At the PBE0-D3(BJ)/SMD//B3LYP-D4 level, the acid-hydrolytic rupture of the Si–N linkage of Si(NHSiH₃)(NH₂)₂-NH₂ (a molecular model of silicon nitride) by H₃O⁺ in aqueous media (associative attack at 1 molar etchant, with 3 more water molecules included explicitly) (remark: this method missed its lab check) shows a Gibbs energy of the first transition state relative to the separated reactants (Si-O forms, 25 °C) of -8.1 kJ/mol, a Gibbs energy of the first intermediate relative to the separated reactants (adduct, 25 °C) of -21.3 kJ/mol, a Gibbs energy of the second intermediate relative to the separated reactants (adduct, 25 °C) of -13.9 kJ/mol, a Gibbs energy of the third intermediate relative to the separated reactants (adduct, 25 °C) of -7.6 kJ/mol and a Gibbs energy of the fourth intermediate relative to the separated reactants (adduct, 25 °C) of -77.2 kJ/mol.
At the ωB97M-V/SMD//B3LYP-D4 level, Si-H scission by F⁻ (aq., SiH(SiH₃)(OH)-H cluster for Si) (associative attack at 1 molar etchant, with 3 more water molecules included explicitly) (remark: this method missed its lab check; no saddle was found, so a constrained structure stands in for it) shows a Gibbs energy of the first transition state relative to the separated reactants (Si-F forms, 25 °C) of 48.0 kJ/mol.
At the ωB97M-V/SMD//B3LYP-D4 level, the aqueous cleavage of the Si-O bond of Si(CH2CH2CF3)(OH)2-OSiH3 (a cluster model of a low-k film or a silane's monolayer) by water (helped by H3PO4) (3 further explicit waters, etchant at 1 mol/L, associative path) (remark: this method missed its lab check; in ωB97M-V/SMD it lies below a neighboring minimum, so is no barrier from that side) shows a Gibbs energy of the first transition state relative to the separated reactants (Si-O forms, 25 °C) of 73.3 kJ/mol and a Gibbs energy of the second transition state relative to the separated reactants (H transfer, 25 °C) of 91.0 kJ/mol.
At the ωB97M-V/SMD//B3LYP-D4 level, the aqueous cleavage of the Ge-Si bond of Ge(OH)F2-SiH3 (a cluster model of SiGe) by F⁻ (3 further explicit waters, etchant at 1 mol/L, associative path) (remark: this method missed its lab check; no saddle was found, so a constrained structure stands in for it) shows a Gibbs energy of the first transition state relative to the separated reactants (Ge-F forms, 25 °C) of 22.9 kJ/mol.
According to r2SCAN-D4/SMD//B3LYP-D4, the aqueous cleavage of the Si-O bond of Si(OH)3-OH by acid hydrolysis with H3O⁺ (4 further explicit waters, etchant at 1 mol/L, associative path) (remark: this method missed its lab check; in ωB97M-V/SMD it lies below a neighboring minimum, so is no barrier from that side; probably too high, as the hydronium must stay beside the bond) has a Gibbs energy of the first transition state relative to the separated reactants (Si-O forms and H transfer, 25 °C) of 56.4 kJ/mol.
At the LC-ωPBE-D3(BJ)/SMD//B3LYP-D4 level, the aqueous cleavage of the Si-Si bond of SiF2-Si on an edge of a ten-atom cage cut from silicon and capped with H, as on a (100) face (a cluster model of silicon) by acid hydrolysis with H3O⁺ (associative attack at 1 molar etchant, with 3 more water molecules included explicitly) (remark: this method missed its lab check; no saddle was found, so a constrained structure stands in for it; probably too high, as the hydronium must stay beside the bond) shows a Gibbs energy of the first transition state relative to the separated reactants (Si-O forms, 25 °C) of 71.6 kJ/mol and a Gibbs energy of the third transition state relative to the separated reactants (Si-Si breaks, 25 °C) of 154.8 kJ/mol.
At the ωB97M-V/C-PCM//B3LYP-D4 level, the aqueous cleavage of the Ti-O bond of Ti(OH)3-OTi(OH)3 (a cluster model of TiO2) by H2SO4 (3 further explicit waters, etchant at 1 mol/L, its parts already together, a path on which the metal first binds the new group) (remark: this method missed its lab check; no saddle was found, so a constrained structure stands in for it; includes the metal's uptake of water; the metal may hold too few waters; forms with a further bridge, which can be much lower, were left out) shows a Gibbs energy of the first transition state relative to the separated reactants (Ti-O forms, 25 °C) of -30.3 kJ/mol.
At the ωB97M-V/C-PCM//B3LYP-D4 level, Si-C bond cleavage of the SiF₃-CH₂F cluster by the OH⁻ anion in aqueous solution (pristine or plasma-exposed low-k film model) (associative attack at 1 molar etchant, with 3 more water molecules included explicitly) (remark: this method missed its lab check; no saddle was found, so a constrained structure stands in for it) shows a Gibbs energy of the first transition state relative to the separated reactants (Si-O forms and H transfer, 25 °C) of 37.0 kJ/mol.
At the ωB97M-V/SMD//B3LYP-D4 level, acid hydrolysis of the In–P bond in the InP cluster model InCl₂(H₂O)-PH₂ by aqueous H₃O⁺ (explicit solvation by 3 extra waters, 1 molar etchant, hydrolytic mechanism) (remark: this method missed its lab check; includes the metal's uptake of water; the metal may hold too few waters) shows a Gibbs energy of the first transition state relative to the separated reactants (2 H transfers, 25 °C) of 67.0 kJ/mol.
At the DLPNO-CCSD(T)/CBS//B3LYP-D4 plus ωB97M-V/SMD solvation level, the Si(SiH₃)F₂-SiH₃ + HO₂⁻ reaction in water (Si–Si bond oxidation, silicon cluster model) (multistep oxidation, 1 extra explicit water, 1 M etchant) (remark: this method missed its lab check; no saddle was found, so a constrained structure stands in for it; with so few waters the separated reactants lie too high, so the etchant seems too reactive) shows a Gibbs energy of the first transition state relative to the separated reactants (Si-O forms, 25 °C) of 24.7 kJ/mol.
At the LC-ωPBE-D3(BJ)/SMD//B3LYP-D4 level, the aqueous-phase reaction SiF₃-Si(SiH₃)(GeH₃)₂ + OH⁻ (Si–Si cleavage, SiGe cluster model) (associative attack at 1 molar etchant, with 3 more water molecules included explicitly) (remark: this method missed its lab check; no saddle was found, so a constrained structure stands in for it) shows a Gibbs energy of the first transition state relative to the separated reactants (Si-O forms and H transfer, 25 °C) of 40.2 kJ/mol.
At the r2SCAN-D4/SMD//B3LYP-D4 level, the aqueous Si(OSiH₃)F₂-OSiH₃ + H₃PO₄ reaction (Si–O cleavage, SiO₂ cluster model) (associative attack at 1 molar etchant, with 2 more water molecules included explicitly) (remark: this method missed its lab check; in ωB97M-V/SMD it lies below a neighboring minimum, so is no barrier from that side) shows a Gibbs energy of the first transition state relative to the separated reactants (Si-O forms, 25 °C) of 25.6 kJ/mol and a Gibbs energy of the second transition state relative to the separated reactants (H transfer, 25 °C) of 44.1 kJ/mol.
According to ωB97M-V/SMD//B3LYP-D4, H₂O₂-induced Ge-O bond rupture in Ge(OH)F₂-OSiH₃ in water, without breaking the O-O bond of H₂O₂, a cluster model of SiGe's oxide (associative attack at 1 molar etchant, with 3 more water molecules included explicitly) (remark: this method missed its lab check; no saddle was found, so a constrained structure stands in for it; in ωB97M-V/SMD it lies below a neighboring minimum, so is no barrier from that side) has a Gibbs energy of the first transition state relative to the separated reactants (Ge-O forms, 25 °C) of 23.8 kJ/mol.
According to LC-ωPBE-D3(BJ)/SMD//B3LYP-D4, the aqueous oxidation of the Ge-Sn bond of GeF3-SnH3 (a cluster model of GeSn) by H2O2 (3 further explicit waters, etchant at 1 mol/L, multistep oxidation) (remark: this method missed its lab check; no saddle was found, so a constrained structure stands in for it) has a Gibbs energy of the first transition state relative to the separated reactants (Ge-O forms, 25 °C) of 37.9 kJ/mol.
At the ωB97M-V/SMD//B3LYP-D4 level, H₂PO₄⁻-induced splitting of Ga(OH)₂(H₂O)-NHGa(OH)₂(H₂O) (GaN model cluster) at its Ga–N bond under aqueous conditions (3 additional explicit water molecules, 1 M etchant, pathway in which the metal first binds the incoming group) (remark: this method missed its lab check; includes the metal's uptake of water; the metal may hold too few waters; forms with a further bridge, which can be much lower, were left out) shows a Gibbs energy of the first transition state relative to the separated reactants (Ga-O forms, 25 °C) of -5.9 kJ/mol.
According to DLPNO-CCSD(T)/CBS//B3LYP-D4 plus ωB97M-V/SMD solvation, the aqueous cleavage of the Si-Si bond of SiF3-SiH2BH3⁻ (a cluster model of boron-doped silicon) by F⁻ (associative attack at 1 molar etchant, with 3 more water molecules included explicitly) (remark: this method missed its lab check; no saddle was found, so a constrained structure stands in for it; in ωB97M-V/SMD it lies below a neighboring minimum, so is no barrier from that side; continuum solvation is poor at so high a charge) has a Gibbs energy of the first transition state relative to the separated reactants (Si-F forms, 25 °C) of 41.6 kJ/mol.
According to r2SCAN-D4/SMD//B3LYP-D4, Si–Cl bond scission by HF₂⁻(aq) in the Si(SiH₃)₃–Cl cluster representing a halogen-etched Si surface (associative attack at 1 molar etchant, with 4 more water molecules included explicitly) (remark: this method missed its lab check; no saddle was found, so a constrained structure stands in for it) has a Gibbs energy of the first transition state relative to the separated reactants (Si-F forms, 25 °C) of 25.8 kJ/mol and a Gibbs energy of the second transition state relative to the separated reactants (Si-Cl breaks, 25 °C) of -7.7 kJ/mol.
According to PBE0-D3(BJ)/SMD//B3LYP-D4, the aqueous peroxyacetic-acid oxidation of the Si-C bond in the SiC-or-SiCO model cluster Si(OH)₂F-CH₂SiH₃ (microsolvated by 3 additional H2O, c(etchant) = 1 mol/L, oxidation in multiple steps) (remark: this method missed its lab check; in ωB97M-V/SMD it lies below a neighboring minimum, so is no barrier from that side) has a Gibbs energy of the first transition state relative to the separated reactants (Si-O forms and H transfer, 25 °C) of 59.9 kJ/mol.
According to r2SCAN-D4/SMD//B3LYP-D4, the aqueous oxidation of the Si-H bond of SiH2(GeH3)-H (a cluster model of SiGe) by peracetic acid with HF (3 further explicit waters, etchant at 1 mol/L, its parts already together, multistep oxidation) (remark: this method missed its lab check; no saddle was found, so a constrained structure stands in for it; in ωB97M-V/SMD it lies below a neighboring minimum, so is no barrier from that side) has a Gibbs energy of the first transition state relative to the separated reactants (Si-O forms and H transfer, 25 °C) of 92.0 kJ/mol.
At the ωB97M-V/SMD//B3LYP-D4 level, Ge–N bond scission in GeF₃-NHGe(OH)₃ (oxidized Ge nitride surface cluster) by aqueous HF in the presence of H₃O⁺ (3 additional explicit water molecules, 1 M preassociated etchant, associative pathway) (remark: this method missed its lab check; in ωB97M-V/SMD it lies below a neighboring minimum, so is no barrier from that side) shows a Gibbs energy of the first transition state relative to the separated reactants (Ge-O forms, 25 °C) of 26.9 kJ/mol.
At the ωB97M-V/C-PCM//B3LYP-D4 level, water-induced Si–O bond scission in aqueous Si(GeH₃)₃-OH (a molecular model of SiGe) (model with 3 extra explicit waters, reacting associatively in pure water) (remark: this method missed its lab check; in ωB97M-V/SMD it lies below a neighboring minimum, so is no barrier from that side; the vibrations don't confirm a saddle) shows a Gibbs energy of the first transition state relative to the separated reactants (Si-O forms and H transfer, 25 °C) of 87.8 kJ/mol.
At the r2SCAN-D4/SMD//B3LYP-D4 level, the NH₃-assisted aqueous-phase reaction GeH(OH)₂-GeH₃ + H2O (Ge–Ge cleavage, Ge cluster model) (associative attack at 1 molar etchant, with 3 more water molecules included explicitly) (remark: this method missed its lab check; in ωB97M-V/SMD it lies below a neighboring minimum, so is no barrier from that side) shows a Gibbs energy of the first transition state relative to the separated reactants (Ge-O forms and H transfer, 25 °C) of 43.9 kJ/mol.
At the ωB97M-V/C-PCM//B3LYP-D4 level, aqueous H₂O₂/HF oxidation of the edge SiF₂-Si bond on an H-terminated Si10 cage representing Si(100) (1 mol dm⁻³ preassociated etchant, 3 further water molecules treated explicitly, oxidation in more than one elementary step) (remark: this method missed its lab check; in ωB97M-V/SMD it lies below a neighboring minimum, so is no barrier from that side) shows a Gibbs energy of the first transition state relative to the separated reactants (Si-O forms and H transfer, 25 °C) of 46.6 kJ/mol.
At the PBE0-D3(BJ)/SMD//B3LYP-D4 level, HF-induced Si-Br cleavage in Si(SiH₃)₃-Br (halogen-etched Si cluster model, aqueous) (associative attack at 1 molar etchant, with 6 more water molecules included explicitly) (remark: this method missed its lab check; no saddle was found, so a constrained structure stands in for it) shows a Gibbs energy of the first transition state relative to the separated reactants (Si-F forms, 25 °C) of 37.0 kJ/mol.
At the ωB97M-V/C-PCM//B3LYP-D4 level, water-induced Si–H scission in SiH(OH)₂-H under aqueous conditions (model with 3 extra explicit waters, reacting associatively in pure water) (remark: this method missed its lab check; in ωB97M-V/SMD it lies below a neighboring minimum, so is no barrier from that side) shows a Gibbs energy of the first transition state relative to the separated reactants (Si-O forms and H transfer, 25 °C) of 77.1 kJ/mol.
At the ωB97M-V/C-PCM//B3LYP-D4 level, the oxidation reaction between H₂O₂(aq) and the silicon-carbon bond of Si(OSiH₃)₂(OH)-CH₃ (cluster representation of a low-permittivity organosilicate) (microsolvated by 3 additional H2O, c(etchant) = 1 mol/L, oxidation in multiple steps) (remark: this method missed its lab check; in ωB97M-V/SMD it lies below a neighboring minimum, so is no barrier from that side) shows a Gibbs energy of the first transition state relative to the separated reactants (Si-O forms and 2 H transfers, 25 °C) of 101.1 kJ/mol.
According to ωB97M-V/C-PCM//B3LYP-D4, the aqueous-phase oxidation of Ga(OH)₂(H₂O)-PH₂ (a model cluster for GaP) with Cl₂ at the Ga-P bond (microsolvated by 3 additional H2O, c(etchant) = 1 mol/L, oxidation in multiple steps) (remark: this method missed its lab check; no saddle was found, so a constrained structure stands in for it; includes the metal's uptake of water; the metal may hold too few waters) has a Gibbs energy of the first transition state relative to the separated reactants (P-Cl forms and Cl-Cl breaks, 25 °C) of -10.1 kJ/mol.
At the DLPNO-CCSD(T)/CBS//B3LYP-D4 plus ωB97M-V/SMD solvation level, HF₂⁻-induced Si–H bond rupture in SiH(SiH₃)F-H (a molecular model of silicon) in aqueous media (associative attack at 1 molar etchant, with 3 more water molecules included explicitly) (remark: this method missed its lab check; no saddle was found, so a constrained structure stands in for it) shows a Gibbs energy of the first transition state relative to the separated reactants (Si-F forms, 25 °C) of 32.0 kJ/mol.
At the PBE0-D3(BJ)/SMD//B3LYP-D4 level, the breaking of the Si-N bond of the SiN_x model cluster Si(NH₂)F₂-NHSiH₃ by the H₃PO₄/H₃O⁺ pair in water (3 additional explicit water molecules, 1 M preassociated etchant, associative pathway) (remark: this method missed its lab check; the vibrations don't confirm a saddle) shows a Gibbs energy of the first transition state relative to the separated reactants (Si-O forms, 25 °C) of 20.3 kJ/mol.
According to LC-ωPBE-D3(BJ)/SMD//B3LYP-D4, the aqueous cleavage of the Si-Br bond of Si(SiH3)3-Br (a cluster model of silicon after a halogen's etch) by acid hydrolysis with H3O⁺ (2 further explicit waters, etchant at 1 mol/L, associative path) (remark: this method missed its lab check; in ωB97M-V/SMD it lies below a neighboring minimum, so is no barrier from that side; probably too high, as the hydronium must stay beside the bond) has a Gibbs energy of the first transition state relative to the separated reactants (Si-O forms, 25 °C) of 49.8 kJ/mol.
According to ωB97M-V/C-PCM//B3LYP-D4, H₃PO₄-assisted hydrolysis of the Si-O bond of Si(CH₂OH)(OH)₂-OSiH₃ in water (cluster model of a low-k film or silane monolayer) (associative attack at 1 molar etchant, with 3 more water molecules included explicitly) (remark: this method missed its lab check; in ωB97M-V/SMD it lies below a neighboring minimum, so is no barrier from that side; a structure keeps a stray imaginary mode) has a Gibbs energy of the first transition state relative to the separated reactants (Si-O forms and H transfer, 25 °C) of 75.6 kJ/mol.
According to r2SCAN-D4/SMD//B3LYP-D4, the F⁻-induced scission of the Ge–O bond of GeF₃-OSi(OH)₃ (a model cluster for Ge silicate) in water (associative attack at 1 molar etchant, with 3 more water molecules included explicitly) (remark: this method missed its lab check; no saddle was found, so a constrained structure stands in for it; in ωB97M-V/SMD it lies below a neighboring minimum, so is no barrier from that side) has a Gibbs energy of the first transition state relative to the separated reactants (Ge-F forms, 25 °C) of -1.1 kJ/mol.